r2SCAN gives calcium rhodium iridium carbide (CaRh2IrC) (space group P4/mmm) a site moments (Rh) of 0.08 μB.